Calculated properties

formula & space group & case & functional & remark & result \\
\hline
RbHg2AsSe & I-4m2 & - & MACE-MPA-0 (machine-learned potential) & without LO-TO splitting & top optical phonon 163 cm⁻¹ \\
Ag₅F₃I₂ & Immm, orthorhombic & at 1.5 GPa & LDA & - & volume 17.6 Å³ per atom \\
Pt2GeSi & P4/mmm & on the lattice of Ru2GeSi & PBE & without LO-TO splitting & top optical phonon 272 cm⁻¹ \\
Pt2Si3C3Sn2 & P3m1 & - & rVV10 & - & lattice constant a 3.263 Å; lattice constant c 16.81 Å; density 8.015 g/cm³; mean distance to the nearest neighbour 2.101 Å; shortest distance from Sn to its first shell of neighbours 2.154 Å; longest distance from Sn to its first shell of neighbours 2.265 Å \\
intermetallic Ir₂RhCoAl₄ & P4/mmm, tetragonal & - & PBE & - & net moment 0.06 μB per atom \\
intermetallic RuPtNi₂Al₈ & C2, monoclinic & - & PBE & - & volume 15.3 Å³ per atom \\
intermetallic TiCo₃Al₂ & P-3m1, trigonal & - & EAM (force field) & - & lowest optical phonon at the zone centre (negative if imaginary) 102.3 cm⁻¹ \\
chalcopyrite beryllium silicon nitride & I-42d, tetragonal & -1.2% axial strain in the [001] direction & PBEsol & - & theoretical band gap 3.27 eV \\
In2GaAlAs4 & P3m1 & - & LDA & doubtful: it includes the strain energy of another functional's geometry & energy of formation -0.26 eV per atom \\
tantalum aluminum germanide Ta₂AlGe & Immm, orthorhombic & cell parameters taken from Ta₂SiGe & PBEsol & - & density of states within about 0.2 eV of the Fermi level 0.445 states/eV per atom; mean Fermi velocity 5.897 10⁵ m/s \\
silver chromium disulfide & R3m, rhombohedral & (0001) in-plane biaxial strain of -1.5% & PET-OMat-S (machine-learned potential) & - & energy relative to the unstrained cell 2.906 meV/atom; mean in-plane stress, positive in tension -1.716 GPa \\
KNaH2S2 & Pm & - & PET-OMat-S (machine-learned potential) & without LO-TO splitting & top optical phonon 2577 cm⁻¹ \\
titanium lead tin oxide Ti₂PbSnO₆ & R-3, rhombohedral & - & SevenNet-l3i5 (machine-learned potential) & - & volume 15.8 Å³ per atom \\
tin arsenide Sn₄As₃ & R-3m, rhombohedral & +1.2% axial strain in the [1-100] direction & optB88-vdW & - & energy relative to the unstrained cell 0.968 meV/atom; uniaxial stress, positive in tension 0.822 GPa \\
niobium iridium germanide NbIrGe & Pnma, orthorhombic & - & PBE & - & longest distance from Ge to its first shell of neighbours 2.826 Å \\
lithium zinc oxide LiZn₂O₃ & C2/c, monoclinic & -2.4% axial strain in the [010] direction & PBE & doubtful & density of states within about 0.4 eV of the Fermi level 0.542 states/eV per atom \\
scandium indium oxide ScInO₃ & R32, rhombohedral & - & PBEsol & - & volume 12.2 Å³ per atom \\
tantalum tungsten carbide TaW₃C₂ & P6₃/mmc, hexagonal & at 12 GPa & PBEsol & - & volume 12.3 Å³ per atom \\
scandium indium nitride Sc₂InN₃ & P-3m1, trigonal & uniaxially strained by +2% along [0001], zero transverse strain & HSE06 & - & theoretical smallest direct gap 3.250 eV \\
Al2NP & P3m1 & - & LDA & - & energy of formation -0.86 eV per atom \\
InAgSi₂O₆ & I-42m, tetragonal & at 4 GPa & PBE & - & lattice constant a 5.064 Å; lattice constant c 7.302 Å; density 6.647 g/cm³; mean distance to the nearest neighbour 1.925 Å; shortest distance from Si to its first shell of neighbours 1.825 Å; longest distance from Si to its first shell of neighbours 1.839 Å \\
intermetallic NbMoPt₂ & Pm, monoclinic & (001) in-plane biaxial strain of -1% & PBEsol & - & density of states within about 0.2 eV of the Fermi level 0.877 states/eV per atom; energy relative to the unstrained cell 4.334 meV/atom; mean in-plane stress, positive in tension -4.242 GPa \\
TiGeSi & F222 & +3% uniaxial strain along [100] & PBE & - & density of states within about 0.2 eV of the Fermi level 0.346 states/eV per atom \\
zirconium vanadium ruthenium silicide Zr₂VRu₃Si₃ & Amm2, orthorhombic & (001) in-plane biaxial strain of +1% & PBE & - & net moment 0.14 μB per atom \\